DFT results

gas-phase ion-pair formation e⁻ + TeMe(SH) → Te(SH)⁻ + CH3⁺ + e⁻
functional: ωB97M-V//ωB97X-D3(BJ)
remark: not checked against measurements
thermochemical reaction threshold ΔE(0 K): 9.91 eV

the gas-phase dissociative ionization e⁻ + C6F6 → C6F5⁺ + F + 2 e⁻, parent molecule: hexafluorobenzene
functional: B2GP-PLYP-D3(BJ)//ωB97X-D3(BJ)
remark: this method's mean absolute error is over its lab check's limit; a ground state's spin is unsure
thermochemical reaction threshold ΔE(0 K): 14.90 eV

O⁻ production by DEA to gas-phase MoO₂(OH)₂ with MoO(OH)₂ as the neutral fragment
functional: r2SCAN-D4//ωB97X-D3(BJ)
remark: not checked against measurements; a ground state's spin is unsure
thermochemical reaction threshold ΔE(0 K): 5.38 eV

gas-phase reaction e + PH₂I → PH₂ + I⁺ + 2e
functional: CCSD(T)//ωB97X-D3(BJ)
remark: not checked against measurements
thermochemical reaction threshold ΔE(0 K): 12.31 eV

gas-phase reaction e + WHF → WF + H⁺ + 2e
functional: B2GP-PLYP-D3(BJ)//ωB97X-D3(BJ)
remark: not checked against measurements
thermochemical reaction threshold ΔE(0 K): 16.65 eV

gas-phase dissociative electron attachment e⁻ + GeCpCl3 → GeCpCl2⁻ (rearranged) + Cl
functional: B2GP-PLYP-D3(BJ)//ωB97X-D3(BJ)
remark: not checked against measurements
thermochemical reaction threshold ΔE(0 K): 0.48 eV

reaction ScCl₃(OH₂)(g) + e⁻ → ScCl₃⁻(g) + H₂O⁺(g) + e⁻
functional: r2SCAN-D4//ωB97X-D3(BJ)
remark: not checked against measurements
thermochemical reaction threshold ΔE(0 K): 11.75 eV

gas-phase electron-impact dissociative ionization e + SnCl₃I → SnCl₃⁺ + I + 2e
functional: ωB97M-V//ωB97X-D3(BJ)
remark: not checked against measurements
thermochemical reaction threshold ΔE(0 K): 11.01 eV

gas-phase dissociative ionization e⁻ + InMe(NiPr2) → In(NiPr2)⁺ + CH3 + 2 e⁻
functional: r2SCAN-D4//ωB97X-D3(BJ)
remark: not checked against measurements
thermochemical reaction threshold ΔE(0 K): 7.21 eV

gas-phase reaction e + SiO(OH) → Si(OH) + O⁺ + 2e
functional: r2SCAN-D4//ωB97X-D3(BJ)
remark: not checked against measurements
thermochemical reaction threshold ΔE(0 K): 19.60 eV

gas-phase dissociative ionization e⁻ + Br2 → Br⁺ + Br + 2 e⁻, parent molecule: bromine
functional: B2GP-PLYP-D3(BJ)//ωB97X-D3(BJ)
remark: this method's mean absolute error is over its lab check's limit
thermochemical reaction threshold ΔE(0 K): 13.47 eV

the gas-phase ion-pair formation e⁻ + TiCp(OMe)3 → TiCp(OMe)2⁺ + OCH3⁻ + e⁻
functional: B2GP-PLYP-D3(BJ)//ωB97X-D3(BJ)
remark: not checked against measurements
thermochemical reaction threshold ΔE(0 K): 8.39 eV